r²SCAN+SOC run on Al₂YLa (P4/mmm), substitutional lead impurity at the aluminum site, 1 in 16 finished: DOS within ~0.4 eV of EF = 0.474 states/eV per atom
PBEsol run on Mo5Cr3N8 (Pmm2), neutral Mo vacancy (site 3 of 4), 32-atom cell finished: DOS within ~0.4 eV of EF = 0.529 states/eV per atom